reduced-density amorphous InGaZnO4 (ρ = 5.24 g cm⁻³), Zn atom (bonded to 4 O; 3.11 Å from the defect) at an O vacancy holding two H (charge +2; as one H on metal and a hydroxyl; the missing O was bonded to 1 In, 1 Ga and 1 Zn; nearest metals Ga at 1.6 Å, Zn at 2.0 Å, Zn at 3.0 Å, In at 3.0 Å and In at 3.6 Å) | r2SCAN (remark: not checked against measurements; a learned potential made the glass; without the cell's charged background, about 0.2 eV higher per unit of positive charge; with the core hole its sign may differ) | initial-state Zn 1s core-level shift (CLS) from the mean Zn binding energy in the defect-free film 0.03 eV | change in the atom's initial-state Zn 1s binding energy on introducing the defect 0.11 eV